We ran r2SCAN meta-GGA on the (105) surface of WCr2 (I4/mmm) and found that its work function is 4.27 eV.